Calculated properties

[r2SCAN] 2H-MoS2 [P63/mmc], N on S's site next to a vacancy of S, 2H polytype, at the measured lattice, charge -1, C3v symmetry: mean separation of the defect's nitrogen atom from 3 neighbouring molybdenum atoms = 1.940 Å, net spin magnetic moment = 2 μB